## fluorinated α-Al₂O₃(0001) with 15.3×10¹⁴ F/cm², ligand transfer F* + Si(CH3)3(NMe2) → NMe2* + SiF(CH3)3, which hands NMe2 to a top Al atom (originally bonded to 3 O and 3 F), 1.37 nm² cell
rev-vdW-DF2//r2SCAN+rVV10 results
remark: r2SCAN+rVV10 missed its lab check on barriers; a higher saddle may lie on the way; a surface atom is also pulled from its site
activation energy from the adsorbed state: 2.21 eV
transition-state energy relative to the separated reactants: 1.79 eV
backward barrier from the adsorbed product state: 0.46 eV

## amorphous In-Ga-Zn-O (In:Ga:Zn = 1:2:1), O atom (neighbours Ga at 1.83 Å (which has 4 O), Ga at 1.85 Å (3 O); 2.67 Å from the defect) at interstitial H (charge -1; as H on metal; nearest metals Ga at 1.5 Å, Ga at 2.7 Å, In at 2.8 Å, Ga at 3.0 Å and Ga at 3.0 Å)
r²SCAN results
remark: not checked against measurements; a learned potential made the glass; usually not the lowest form at this charge; includes a lasting rearrangement of the glass; without the cell's charged background, about 0.2 eV higher per unit of positive charge; with the core hole its sign may differ
O 1s binding energy shift in the initial-state approximation, relative to the O mean in the pristine film: -0.68 eV
O 1s BE shift (initial state only, same atom, defective minus pristine): -0.13 eV

## Cl-covered NiAl(110) at a coverage of 1.1 Cl atoms/nm², starting from the clean surface, 0.92 nm² cell
r2SCAN+rVV10 results
initial mean Bader charge of surface Ni later bonded to 1 added Cl: -1.81 e
post-modification mean Bader charge of surface Ni bound to 1 added Cl: -1.42 e
average backbond length to Al before the modification for surface Ni bound to 1 of the added Cl (intact backbonds only): 2.448 Å
mean interatomic distance along intact Ni–Al back bonds in the modified surface, for surface Ni binding 1 added Cl: 2.488 Å

## 2×1-reconstructed Si₀.₅Ge₀.₅(100) surface, one F per dimer atom, etch step (*Si)GeF3 + F(g) → *Si• + GeF4(g) (F• breaking the last Ge-Si back bond, from the Ge side; once the site has reacted with 2 F2), at a site where one Ge atom starts bonded to F at 1.70, F at 1.74, F at 1.75, Si at 2.38 Å, 1.22 nm² cell
r2SCAN+rVV10 results
remark: not checked against measurements; one random arrangement of the alloy
reaction energy from the separated reactants to the separated products: -2.74 eV

## RuCp2 adsorbed on α-quartz SiO2(0001) with 9.7 geminal silanols per nm², coverage 0.70 per nm², intact
HSE06-D3//r2SCAN+rVV10 results
remark: the same calculation in r2SCAN+rVV10 missed its lab check
adsorption energy, defined as E(adsorbate/surface) − E(surface) − E(free adsorbate): -0.57 eV

## cubic carborundum [F4̄3m, #216], P substituting for C at an extrinsic stacking fault (ESF) on (111), charge +1
HSE06 on r2SCAN geometries results
remark: not checked against measurements
dopant segregation energy at the site closest to the fault plane, taken from the side of the polar fault with the lower dopant energy, negative values meaning segregation is favored: 0.084 eV
minimum segregation energy over sites near the planar fault, for the side of the polar fault on which the defect has the lower energy, negative if bound to the fault: 0.038 eV

## antiparallel bilayer of MoSe2 in AbA CbC stacking, sites lettered from the bottom, anions in capitals
optB86b-vdW results
remark: not checked against measurements
calculated band gap: 1.28 eV

## clean Ge(001)-2×1, neutral B atom on Ge's site, 1.28 nm² cell
HSE06-D3(BJ)//r2SCAN+rVV10 results
remark: r2SCAN+rVV10 missed its lab check
segregation energy from layer 9 to the surface layer, negative if favorable: 0.07 eV
third-layer segregation energy between the dimer rows, referenced to the ninth layer, negative if favourable: 0.29 eV
energy of the atom in the third layer under a dimer row relative to the ninth layer: 0.02 eV
energy of the atom in the fourth layer between the dimer rows relative to the ninth layer: 0.19 eV
E(layer 4, under a dimer row) − E(layer 9): -0.20 eV
E_seg, 9th → 6th layer (negative if favorable): -0.02 eV

## low-density a-InGaZnO₄ model with ρ = 5.24 g·cm⁻³, O atom (bonded to 1 In, 1 Ga and 2 Zn; 3.52 Å from the defect) at an O vacancy (charge 0; the missing O was bonded to 1 Ga and 2 Zn; nearest metals Ga at 1.6 Å, Zn at 1.7 Å, Zn at 2.1 Å, Zn at 2.9 Å and Ga at 3.0 Å)
HSE06 on r2SCAN geometries results
remark: such values missed their lab check; a learned potential made the glass; includes a lasting rearrangement of the glass
¹⁷O quadrupole coupling constant (C_Q): 1.30 MHz

## amorphous In-Ga-Zn-O (In:Ga:Zn = 2:1:1), O atom (bonded to 2 In and 1 Zn; 3.09 Å from the defect) at interstitial H (charge -1; as H on metal; nearest metals Ga at 1.6 Å, Zn at 2.4 Å, In at 2.7 Å, In at 3.3 Å and In at 3.3 Å)
HSE06 on r2SCAN geometries results
remark: such values missed their lab check; a learned potential made the glass; usually not the lowest form at this charge
¹⁷O quadrupole coupling constant (C_Q): 5.56 MHz

## SiHCH₃* → SiCH₃* + H* on the Si-terminated TaSi₂(101̄2) surface
harmonic transition-state theory on rev-vdW-DF2 results
remark: this method missed its lab check on barriers
lg(k_rev/s⁻¹) at 300 °C, site-normalised, unit coverages: 11.0

## bare Ru(0001), reaction HfCl4 → HfCl3* + Cl* at a full inhibitor layer of C6H6 (bound by C6H6 → C6H6*; 2.5 per nm²), 1.57 nm² cell, gas at 10 Pa
transition-state theory on optB88-vdW//r2SCAN+rVV10 results
remark: not checked against measurements; the inhibitors move aside, over an unknown barrier; with estimated vibrations
Arrhenius Ea of the reaction from the adsorbed state at 250 °C: 1.03 eV
log10 of the rate constant from the adsorbed state in s⁻¹ at 250 °C: 2.1
lg(k_rev/s⁻¹), T = 250 °C: 8.7
log10 of the site-normalised forward rate (s⁻¹) at 250 °C, reverse step neglected: -5.6